First-principles data

## wurtzite-type GaN(0001) capacitor with Ta-terminated TaC(111) electrodes at zero bias, 8 cation layers thick, rock-salt TaC strained to match the film, single domain
PBEsol on r²SCAN+rVV10 geometries results
remark: the same calculation in r2SCAN+rVV10 missed its lab check; an interface reacted; a band edge is near the Fermi level in r2SCAN+rVV10, so carriers may spill into the film; includes any change in the interface's bonding
ΔΦB for electrons (P away from electrode − P toward electrode): 0.38 eV